DFT results

(001)-oriented monoclinic HfO2 on amorphous SiO2, Si atom (bonded to 1 H at 1.44 Å and 3 O at 1.60 to 1.65 Å; bonded to the added H; 3.1 Å into the amorphous SiO2 from the interface) at interstitial H (charge -1; 2.3 Å into the amorphous SiO2 from the interface) in a stack / PBEsol ΔSCF on HSE06 geometries (remark: atoms' shifts narrowly missed their lab check; one small model of the interface; includes a wider rearrangement of the stack; atoms move off their sites; the frozen core made Si's shifts 12% too large in test molecules) / silicon 2p binding energy minus its average over the interior of the amorphous SiO2 lacking the defect: -1.50 eV / Si 2p ΔBE (initial-state part, ref. mean BE inside a-SiO2 without the defect): -1.26 eV / ΔBE(Si 2p), final-state component, w.r.t. avg. BE inside defect-free a-SiO2: -0.24 eV
Si3N4 on the polar faces of GaN, Si atom (bonded to 3 N at 1.75 to 1.77 Å and 1 Si at 2.46 Å; 1.8 Å from the defect's centre; 2.2 Å into the amorphous Si3N4 from the interface at the Ga face (0001) of GaN) at an N vacancy (charge +1; 1.5 Å into the amorphous Si3N4 from the interface at the Ga face (0001) of GaN) in a stack / r2SCAN ΔSCF on HSE06 geometries (remark: atoms' shifts narrowly missed their lab check; one small model of the interface; a bond of the stack has broken; the frozen core made Si's shifts 12% too large in test molecules) / silicon 2p binding energy minus its average over the interior of the amorphous Si3N4 lacking the defect: -0.32 eV
β-Ga2O3(001) capped with amorphous SiO2, Si atom (bonded to 4 O at 1.61 to 1.62 Å; 6.4 Å into the amorphous SiO2 from the interface) in a stack / PBEsol ΔSCF on HSE06 geometries (remark: atoms' shifts narrowly missed their lab check; one small model of the interface; the frozen core made Si's shifts 12% too large in test molecules) / ΔBE(Si 2p) vs. the amorphous SiO2 interior mean: -0.10 eV / ΔEB(Si 2p, initial state) relative to the amorphous SiO2 interior mean: -0.13 eV / final-state contribution to the Si 2p core-level shift relative to the mean line inside the amorphous SiO2: 0.03 eV
Si3N4/Al0.25Ga0.75N (polar faces), Si atom (bonded to 4 N at 1.72 to 1.83 Å; 1.8 Å into the amorphous Si3N4 from the interface at the metal face (0001) of Al0.25Ga0.75N) in a stack / r2SCAN ΔSCF on HSE06 geometries (remark: atoms' shifts narrowly missed their lab check; one small model of the interface; the frozen core made Si's shifts 12% too large in test molecules) / ΔBE(Si 2p) vs. the amorphous Si3N4 interior mean: -0.27 eV
SiO2 on Si0.75Ge0.25(001) strained to Si, Si atom (bonded to 1 Ge at 2.38 Å and 2 Si at 2.39 to 2.44 Å; 2.1 Å from the defect's centre; 3.7 Å into the Si0.75Ge0.25 from the interface) at a Si vacancy (charge 0; 4.8 Å into the Si0.75Ge0.25 from the interface) in a stack / PBEsol ΔSCF on HSE06 geometries (remark: atoms' shifts narrowly missed their lab check; one small model of the interface; the alloy is an ordered stand-in; the frozen core made Si's shifts 12% too large in test molecules) / Si 2p BE shift vs. the same atom without the defect: 0.06 eV / ΔEB^initial(Si 2p) vs. the same atom without the defect: 0.49 eV / Si 2p ΔBE, final-state part (with defect minus without, same atom): -0.43 eV
atomistic model 2 of SiO2 on the (001) surface of silicon, Si atom (bonded to 3 O at 1.61 to 1.62 Å and 1 Si at 2.43 Å; 1.3 Å from the defect's centre; 4.4 Å into the amorphous SiO2 from the interface) at an O vacancy (charge 0; 3.9 Å into the amorphous SiO2 from the interface) in a stack / HSE06 ΔSCF (remark: atoms' shifts narrowly missed their lab check; one small model of the interface; the frozen core made Si's shifts 12% too large in test molecules) / Si 2p BE shift vs. the same atom without the defect: -0.56 eV
SiO2 on the polar faces of 4H-SiC, Si atom (bonded to 4 C at 1.88 to 1.97 Å; bonded to the added C; 0.7 Å into the 4H-SiC from the interface at the Si face (0001) of 4H-SiC) at interstitial C (charge 0; 1.0 Å into the amorphous SiO2 from the interface at the Si face (0001) of 4H-SiC) in a stack / r2SCAN ΔSCF on HSE06 geometries (remark: atoms' shifts narrowly missed their lab check; one small model of the interface; a bond of the stack has broken; the frozen core made Si's shifts 12% too large in test molecules) / Si 2p BE shift vs. the same atom without the defect: 0.41 eV
Hf0.5Zr0.5O2/SiO2 on Si(001), Si atom (bonded to 4 O at 1.62 to 1.64 Å; 2.4 Å into the amorphous SiO2 from the Si/SiO2 interface at the channel's lower face) in a stack / PBEsol ΔSCF on HSE06 geometries (remark: atoms' shifts narrowly missed their lab check; one small model of the interface; the frozen core made Si's shifts 12% too large in test molecules; includes this model's interface dipole) / silicon 2p binding energy minus its average over the interior of the Si layer: 3.57 eV / ΔEB(Si 2p, initial state) relative to the Si interior mean: 1.61 eV / Si 2p binding-energy shift due to final-state effects (reference: average line inside the silicon): 1.96 eV
sinoite (disilicon dinitride oxide), antimony-for-silicon substitution (Sb(Si)), charge +1, atom: Si with 1 O at 1.62 Å and 3 N at 1.70 to 1.74 Å, 3.1 Å from the defect / PBEsol ΔSCF on r2SCAN geometries (remark: such values missed their lab check; the frozen core may make Si's shifts 10 to 20% too large) / change in silicon 2p binding energy from its perfect-crystal value: 0.76 eV
silicon (Si), nitrogen–nitrogen defect pair (N(Si)–N(Si)), charge 0, atom: Si with 1 N at 1.83 Å and 3 Si at 2.36 to 2.42 Å, 1.8 Å from the defect / HSE06 ΔSCF on r2SCAN geometries (remark: such values missed their lab check; one k-point can split like atoms by about 0.3 eV; the frozen core may make Si's shifts 10 to 20% too large; r2SCAN's shift here is over 25% off that measured for like bonds) / change in silicon 2p binding energy from its perfect-crystal value: 0.92 eV
Si(001)–Si4O5N2 interface, Si atom (bonded to 2 O at 1.62 to 1.66 Å and 2 Si at 2.43 to 2.48 Å; 4.4 Å from the defect's centre; 0.5 Å into the Si from the interface) at interstitial H (charge +1; 0.9 Å into the Si from the interface) in a stack / HSE06 ΔSCF (remark: atoms' shifts narrowly missed their lab check; one small model of the interface; the frozen core made Si's shifts 12% too large in test molecules) / Si 2p binding energy minus its mean over interior atoms of the silicon without the defect: 2.46 eV
4H-silicon carbide, phosphorus–vacancy defect pair (P(Si)–Vac(C)), 4H polytype, charge +1, on the C site with 4 Si at 1.88 to 1.90 Å and the Si site with 4 C at 1.89 to 1.90 Å, atom: Si with 3 C at 1.86 to 1.88 Å, 1.9 Å from the defect / r2SCAN ΔSCF (remark: such values missed their lab check; the frozen core may make Si's shifts 10 to 20% too large) / Si 2p binding energy shift with respect to the corresponding site in the pristine bulk: 0.26 eV / Si 2p binding energy minus its site-averaged value in the defect-free lattice: 0.24 eV / initial-state contribution to the Si 2p core-level shift relative to the same site in the perfect crystal: 0.91 eV / final-state contribution to the Si 2p core-level shift relative to the same site in the perfect crystal: -0.65 eV
HfO2/SiO2 on Si0.75Ge0.25(001) pseudomorphically strained to Si, Si atom (bonded to 3 Si at 2.36 to 2.38 Å and 1 Ge at 2.43 Å; 5.6 Å from the defect's centre; 1.8 Å into the Si0.75Ge0.25 from the Si0.75Ge0.25/SiO2 interface at the channel's upper face) at interstitial H (charge -1; 1.4 Å into the amorphous SiO2 from the Si0.75Ge0.25/SiO2 interface at the channel's upper face) in a stack / PBEsol ΔSCF on HSE06 geometries (remark: atoms' shifts narrowly missed their lab check; one small model of the interface; the alloy is an ordered stand-in; the frozen core made Si's shifts 12% too large in test molecules) / Si 2p binding energy minus its average over interior sites of the Si0.75Ge0.25 without the defect: -0.29 eV / ΔE_init(Si 2p) relative to the mean binding energy inside defect-free Si0.75Ge0.25: -0.39 eV / Si 2p core-level shift due to final-state screening, measured from the interior average of the Si0.75Ge0.25 with the defect absent: 0.10 eV
α-quartz silicon dioxide in P3_221, fluorine–fluorine defect pair (F(O)–F(O)), charge 0, atom: Si with 1 F at 1.60 Å, 2 O at 1.62 to 1.63 Å and 1 Si at 2.33 Å, 1.1 Å from the defect / HSE06 ΔSCF on r2SCAN geometries (remark: such values missed their lab check; the frozen core may make Si's shifts 10 to 20% too large) / change in silicon 2p binding energy from its perfect-crystal value: -0.45 eV
zinc-blende SiGe in F-43m, interstitial F, an ordered alloy, charge -1, atom: Si with 1 F at 1.85 Å and 4 Ge at 2.41 to 2.52 Å, 1.8 Å from the defect / r2SCAN ΔSCF (remark: such values missed their lab check; one k-point can split like atoms by about 0.3 eV; the frozen core may make Si's shifts 10 to 20% too large) / change in silicon 2p binding energy from its perfect-crystal value: 0.04 eV / initial-state term of ΔEB(Si 2p) (defective minus perfect crystal): -0.03 eV / screening contribution to the Si 2p binding-energy shift with respect to the pristine crystal: 0.07 eV
bilayer model 2 of a-SiO2 on top of a-InGaZnO4, Si atom (bonded to 3 O at 1.62 to 1.64 Å and 1 Si at 2.49 Å; 1.5 Å from the defect's centre; 4.9 Å into the amorphous SiO2 from the interface) at an O vacancy (charge 0; 4.4 Å into the amorphous SiO2 from the interface) in a stack / r2SCAN ΔSCF on HSE06 geometries (remark: atoms' shifts narrowly missed their lab check; one small model of the interface; the frozen core made Si's shifts 12% too large in test molecules) / Si 2p BE shift vs. the same atom without the defect: -0.68 eV
bixbyite indium sesquioxide, silicon–vacancy defect pair (Si(In)–Vac(O)), charge +3, on the In site with 6 O at 2.13 to 2.23 Å, atom: Si with 4 O at 1.66 to 1.69 Å, part of the defect / HSE06 ΔSCF on r2SCAN geometries (remark: such values missed their lab check; the frozen core may make Si's shifts 10 to 20% too large) / Si 2p XPS chemical shift vs. Si on the In site (q = +1): 0.14 eV
zircon (ZrSiO4), aluminum-for-silicon substitution (Al(Si)), charge -1, atom: Si with 4 O at 1.62 to 1.63 Å, 3.6 Å from the defect / PBEsol ΔSCF on r2SCAN geometries (remark: such values missed their lab check; the frozen core may make Si's shifts 10 to 20% too large) / change in silicon 2p binding energy from its perfect-crystal value: -0.24 eV
alpha-Al2O3 in R-3c, Ge on Al's site next to Si on Al's site, charge -2, atom: Si with 3 O at 1.63 Å and 1 Ge at 2.21 Å, part of the defect / r2SCAN ΔSCF (remark: such values missed their lab check; the frozen core may make Si's shifts 10 to 20% too large) / Si 2p XPS chemical shift vs. Si on the Al site (q = +1): -3.42 eV / initial-state Si 2p binding-energy shift with respect to the Si_Al defect with charge +1: -3.33 eV / final-state component of the Si 2p CLS (vs. Si_Al with q = +1): -0.09 eV
Hf0.5Zr0.5O2 (orthorhombic, (100) orientation) on SiO2 (amorphous), Si atom (bonded to 4 O at 1.59 to 1.82 Å; 2.9 Å from the defect's centre; 6.1 Å into the amorphous SiO2 from the interface) at an O vacancy (charge +2; 4.6 Å into the amorphous SiO2 from the interface) in a stack / HSE06 ΔSCF (remark: atoms' shifts narrowly missed their lab check; one small model of the interface; the alloy is an ordered stand-in; atoms move off their sites; the frozen core made Si's shifts 12% too large in test molecules; not converged with the cell's size) / silicon 2p binding energy minus its average over the interior of the amorphous SiO2 lacking the defect: 1.54 eV
SiO2 on the polar faces of GaN, Si atom (bonded to 4 O at 1.58 to 1.66 Å; 4.4 Å from the defect's centre; 2.4 Å into the amorphous SiO2 from the interface at the N face (000-1) of GaN) at interstitial H (charge -1; 4.0 Å into the amorphous SiO2 from the interface at the N face (000-1) of GaN) in a stack / r2SCAN ΔSCF on HSE06 geometries (remark: atoms' shifts narrowly missed their lab check; one small model of the interface; atoms move off their sites; the frozen core made Si's shifts 12% too large in test molecules; not converged with the cell's size) / Si 2p BE shift vs. the same atom without the defect: -0.41 eV
amorphous Al2O3 on an amorphous SiO2 substrate, Si atom (bonded to 3 O at 1.61 to 1.67 Å and 1 Si at 2.31 Å; 1.4 Å from the defect's centre; 0.8 Å into the amorphous SiO2 from the interface) at an O vacancy (charge 0; 1.7 Å into the amorphous SiO2 from the interface) in a stack / PBEsol ΔSCF on HSE06 geometries (remark: atoms' shifts narrowly missed their lab check; one small model of the interface; the frozen core made Si's shifts 12% too large in test molecules) / silicon 2p binding energy minus its average over the interior of the amorphous SiO2 lacking the defect: -1.00 eV / Si 2p ΔBE (initial-state part, ref. mean BE inside a-SiO2 without the defect): -0.47 eV / ΔBE(Si 2p), final-state component, w.r.t. avg. BE inside defect-free a-SiO2: -0.53 eV
β-silicon nitride in P6_3/m, technetium-for-silicon substitution (Tc(Si)), charge -1, atom: Si with 4 N at 1.66 to 1.76 Å, 3.0 Å from the defect / PBEsol ΔSCF on r2SCAN geometries (remark: such values missed their lab check; the frozen core may make Si's shifts 10 to 20% too large) / change in silicon 2p binding energy from its perfect-crystal value: -0.99 eV
ordered Hf0.5Zr0.5O2 in Pc, silicon–hydrogen defect pair (Si(Hf)–H(i)), polar orthorhombic phase, Hf and Zr in alternate (001) planes, charge -1, atom: Si with 1 H at 1.40 Å and 3 O at 1.64 to 1.66 Å, part of the defect / HSE06 ΔSCF on r2SCAN geometries (remark: such values missed their lab check; the frozen core may make Si's shifts 10 to 20% too large) / Si 2p XPS chemical shift vs. Si on the Hf site (q = 0): -1.64 eV
amorphous SiO2 on monolayer MoS2, Si atom (bonded to 4 O at 1.60 to 1.69 Å; 1.7 Å from the defect's centre; 1.8 Å into the amorphous SiO2 from the interface) at an O dangling bond (backed by one Si) (charge +1; 0.3 Å into the amorphous SiO2 from the interface) in a stack / r2SCAN ΔSCF on HSE06+D3(BJ) geometries (remark: atoms' shifts narrowly missed their lab check; one small model of the interface; atoms move off their sites; the frozen core made Si's shifts 12% too large in test molecules) / silicon 2p binding energy minus its average over the interior of the amorphous SiO2 lacking the defect: 0.64 eV
film of HfO2 on SiO2-covered Si(110), Si atom (bonded to 3 Si at 2.37 to 2.39 Å; 3.8 Å from the defect's centre; 0.3 Å into the Si from the Si/SiO2 interface at the channel's lower face) at interstitial H (charge -1; 2.3 Å into the amorphous SiO2 from the SiO2/HfO2 interface nearest the channel's lower face) in a stack / r2SCAN ΔSCF on HSE06 geometries (remark: atoms' shifts narrowly missed their lab check; one small model of the interface; a bond of the stack has broken; the frozen core made Si's shifts 12% too large in test molecules) / Si 2p BE shift vs. the same atom without the defect: -1.47 eV
SiO2 on relaxed Si0.25Ge0.75(001), Si atom (bonded to 2 O at 1.63 to 1.64 Å, 1 Ge at 2.32 Å and 1 Si at 2.34 Å; 0.8 Å into the Si0.25Ge0.75 from the interface) in a stack / HSE06 ΔSCF (remark: atoms' shifts narrowly missed their lab check; one small model of the interface; the alloy is an ordered stand-in; the frozen core made Si's shifts 12% too large in test molecules) / silicon 2p binding energy minus its average over the interior of the Si0.25Ge0.75: 1.43 eV